{"compound": "the reaction 1/2 [RuCl4]2(g) → Ru(s) + 2 Cl2(g)", "method": "RPBE//rev-vdW-DF2", "remark": "this method missed its lab check, putting depositions too far uphill", "E_elec(products) − E_elec(reactants) [eV]": 2.02, "thermodynamic driving force as ΔG of reaction at 200 °C, each gas at 1 bar [eV]": 1.08, "thermodynamic driving force as ΔG of reaction at 300 °C, each gas at 1 bar [eV]": 0.90, "thermodynamic driving force as ΔG of reaction at 400 °C, each gas at 1 bar [eV]": 0.72}
{"compound": "reaction Mo(N(CH3)2)4(g) + 4 H2O2(g) → Mo(s) + 8 CO(g) + 16 H2(g) + 2 N2(g)", "method": "r²SCAN+rVV10//rev-vdW-DF2", "remark": "this method missed its lab check, putting depositions too far uphill", "E_elec(products) − E_elec(reactants) [eV]": 3.78, "thermodynamic driving force as ΔG of reaction at 200 °C, each gas at 1 bar [eV]": -13.18, "thermodynamic driving force as ΔG of reaction at 300 °C, each gas at 1 bar [eV]": -15.94, "thermodynamic driving force as ΔG of reaction at 400 °C, each gas at 1 bar [eV]": -18.73}
{"compound": "reaction Ir(EtCp)(cod)(g) + 27/8 HCHO(g) → Ir(s) + 21/8 cyclo[C(CHCH3)CHCHCHCH](g) + 27/8 H2O(g)", "system": "cod: 1,5-cyclooctadiene", "method": "optB88-vdW//rev-vdW-DF2", "remark": "this method missed its lab check, putting depositions too far uphill", "E_elec(products) − E_elec(reactants) [eV]": -1.45, "thermodynamic driving force as ΔG of reaction at 200 °C, each gas at 1 bar [eV]": -2.97, "thermodynamic driving force as ΔG of reaction at 300 °C, each gas at 1 bar [eV]": -3.29, "thermodynamic driving force as ΔG of reaction at 400 °C, each gas at 1 bar [eV]": -3.61}
{"compound": "reaction Rh(acac)(CO)2(g) + 3 NH3(g) → Rh(s) + 3 HCN(g) + 4 CO(g) + 13/2 H2(g)", "system": "acac: acetylacetonate", "method": "optB88-vdW//rev-vdW-DF2", "remark": "this method missed its lab check, putting depositions too far uphill", "E_elec(products) − E_elec(reactants) [eV]": 10.47, "thermodynamic driving force as ΔG of reaction at 200 °C, each gas at 1 bar [eV]": 2.54, "thermodynamic driving force as ΔG of reaction at 300 °C, each gas at 1 bar [eV]": 1.24, "thermodynamic driving force as ΔG of reaction at 400 °C, each gas at 1 bar [eV]": -0.06}